{"formula": "BaZnF4", "sg": "Cmc21, No. 36", "xc": "HSE06", "enthalpy of formation [eV/atom]": -3.28}
{"formula": "MgGa2Al", "sg": "Pnma, No. 62", "xc": "PBEsol", "enthalpy of formation [eV/atom]": -0.08}
{"formula": "Rb2CdSiSe4", "sg": "I-42m, No. 121", "xc": "r2SCAN", "enthalpy of formation [eV/atom]": -1.04}
{"formula": "La4Ti5Si4O22", "sg": "C2/m, No. 12", "xc": "r2SCAN", "enthalpy of formation [eV/atom]": -3.39}
{"formula": "ThONH", "sg": "P21/m, No. 11", "xc": "r2SCAN", "enthalpy of formation [eV/atom]": -2.20}
{"formula": "Pr3Si2S8Br", "sg": "C2/c, No. 15", "xc": "r2SCAN", "enthalpy of formation [eV/atom]": -1.74}
{"formula": "Pd18Ge9F", "sg": "P3, No. 143", "case": "spin-unpolarized", "xc": "r2SCAN", "enthalpy of formation [eV/atom]": -0.54}
{"formula": "MgZr2O5", "sg": "Cmcm, No. 63", "xc": "r2SCAN", "enthalpy of formation [eV/atom]": -3.50}
{"formula": "Hf16N", "sg": "P-3m1", "case": "no spin", "xc": "r2SCAN", "enthalpy of formation [eV/atom]": -0.25}
{"formula": "Cs2BeTe2", "sg": "Ibam, No. 72", "xc": "r2SCAN+rVV10", "enthalpy of formation [eV/atom]": -1.00}
{"formula": "GaSn2Bi", "sg": "R3m", "xc": "r2SCAN", "enthalpy of formation [eV/atom]": 0.01}
{"formula": "MoGe", "sg": "P213, No. 198", "xc": "r2SCAN", "enthalpy of formation [eV/atom]": -0.08}